compound	symmetry	case	theory	remark	result
FeCoNi3	No. 107	(110) surface plane, 6.9 Å thick	HISS	doubtful: the cells may be in different spin or electronic states, so their differences needn't come from the stated change	electronic density of states near the Fermi level (within about 0.2 eV) 0.199 states/eV per atom; spin polarisation in the vicinity of the Fermi level -1.58 %; highest spin moment of any atom 3.401 μ_B
Hf3CoGe2	No. 62	(001) surface plane, 15.4 Å thick	hybrid DFT (HSE06)	-	electronic density of states near the Fermi level (within about 0.2 eV) 0.477 states/eV per atom
V3Cr	P4/mmm	(110) surface, 8.2 Å film	DFT (r2SCAN)	-	electronic density of states near the Fermi level (within about 0.2 eV) 1.131 states/eV per atom
Ti3CoSi2	No. 58	(001) surface plane, 11.2 Å thick	DFT (PBEsol)	-	electronic density of states near the Fermi level (within about 0.2 eV) 1.020 states/eV per atom
Mg4In5Ga	-	thin film exposing the (001) face, ca. 14 Å thick, in the ordered crystal's own setting	BEEF-vdW	doubtful	electronic density of states near the Fermi level (within about 0.2 eV) 0.393 states/eV per atom
MnNi2Ga3	P4/mmm	(110) surface, 7.7 Å film	DFT (PBEsol)	doubtful	electronic density of states near the Fermi level (within about 0.2 eV) 0.468 states/eV per atom
Rh4Cu	No. 166	-	DFT (PBEsol)	-	electronic density of states near the Fermi level (within about 0.2 eV) 1.175 states/eV per atom; polycrystalline shear modulus in the Voigt-Reuss-Hill approximation 139.2 GPa; E_VRH 355.3 GPa; elastic tensor component C11 494.9 GPa; elastic tensor component C12 168.6 GPa; elastic tensor component C13 143.9 GPa
HfZr4Zn5	P4/mmm	(110) surface, 7.0 Å film	hybrid DFT (HSE06)	-	electronic density of states near the Fermi level (within about 0.2 eV) 0.648 states/eV per atom
La3Te2S	No. 164	-	HSE12s	-	electronic density of states near the Fermi level (within about 0.2 eV) 0.557 states/eV per atom
La3AuAg3	No. 44	(100) surface plane, 5.6 Å thick	hybrid DFT (HSE06)	-	electronic density of states near the Fermi level (within about 0.2 eV) 0.604 states/eV per atom
Ni3Cu	No. 166	(11-20) surface plane, 6.2 Å thick	DFT (r2SCAN)	-	electronic density of states near the Fermi level (within about 0.2 eV) 1.034 states/eV per atom; spin polarisation in the vicinity of the Fermi level -73.27 %; highest spin moment of any atom 0.837 μ_B
Ta2MoS5Se	No. 8	nanosheet, 2-layer-thick film	r2SCAN+D3(BJ)	-	electronic density of states near the Fermi level (within about 0.2 eV) 0.588 states/eV per atom